YCuOS [P21]; DFT-r2SCAN; computed smallest valence-to-conduction band separation at the same k-point 2.19 eV
laihunite (Fe3Si2O8); DFT-HSE06; computed smallest valence-to-conduction band separation at the same k-point 1.91 eV
AgHg2InSe4 [I-42m]; DFT-HSE06; computed smallest valence-to-conduction band separation at the same k-point 0.36 eV; computed E_g (with SOC) 0.27 eV; computed minimum vertical band gap in the presence of SOC 0.27 eV
LiAgCaCl4 [Imma]; DFT-r2SCAN; computed smallest valence-to-conduction band separation at the same k-point 3.88 eV